## Ba2LaNbO6 in P4/mmm, #123
PBEsol results
mass density: 6.102 g cm⁻³
mean nearest-neighbour (NN) spacing: 2.265 angstrom
length of lattice vector a: 4.340 angstrom
unit-cell parameter c: 8.704 angstrom
average nearest-neighbor distance at the 6-coordinate La site: 2.264 angstrom

## K2Na2OI2 in I4/mmm, #139
PBEsol results
E_form: -1.34 eV per atom